DFT results

Within PBEsol+D3(BJ), tetragonal RbNa2BN2 in I4/mmm is found to have an average volume per atom of 15 Å³ per atom. Within PET-OMAD-S (machine-learned potential), orthorhombic Al2B4N3P3 in C222 (remark: without LO-TO splitting) is found to have a highest Γ-point phonon frequency of 880 cm^-1. tetragonal Rb2HgGeSe4 in I-42m (ε_biax = -1.5% in the (100) plane, all other strains zero) was studied in DFT (PBEsol), where its static relative permittivity equals 10. NiCuAl in Cmcm (-2.4% biaxial strain in the (010) plane) was studied in r2SCAN meta-GGA, where its average volume per atom equals 11 Å³ per atom.